{"formula": "TiV2B2", "sg": "P4/mbm", "xc": "r²SCAN", "R at λ = 450 nm [%]": 49, "R at λ = 550 nm [%]": 53, "R at λ = 633 nm [%]": 55, "R at λ = 650 nm [%]": 54}
{"formula": "NiPdGa", "sg": "P4/nmm", "xc": "r²SCAN", "R at λ = 450 nm [%]": 48, "R at λ = 550 nm [%]": 49, "R at λ = 633 nm [%]": 55, "R at λ = 650 nm [%]": 56}